{"formula": "monoclinic CdLi2Se2SiTe2", "sg": "C2", "xc": "PBEsol", "computed band gap Eg [eV]": 1.47}
{"formula": "trigonal As3In4N", "sg": "P3m1", "case": "pressurized to 4.5 GPa", "xc": "r2SCAN+SOC", "computed band gap Eg [eV]": 0.00}
{"formula": "La2MgCd", "sg": "P4/mmm", "xc": "HSE06", "computed band gap Eg [eV]": 0.00}
{"formula": "rhombohedral BiNa2O6Ta", "sg": "R3", "case": "(0001)-plane biaxial strain: -0.8%", "xc": "rev-vdW-DF2", "computed band gap Eg [eV]": 1.22}
{"formula": "rhombohedral OTi3", "sg": "R-3c", "case": "fixed Zr3O cell", "xc": "HSE06", "computed band gap Eg [eV]": 0.00}
{"formula": "monoclinic LaPd2Sn2", "sg": "C2/m", "xc": "r2SCAN+SOC", "computed band gap Eg [eV]": 0.00}
{"formula": "orthorhombic AlAs2Ga3P2", "sg": "Pmm2", "case": "pressurized to 1.5 GPa", "xc": "DD-r2SCANH", "computed band gap Eg [eV]": 2.03}
{"formula": "orthorhombic Al3AsIn2P4", "sg": "Imm2", "xc": "LDA", "computed band gap Eg [eV]": 1.39}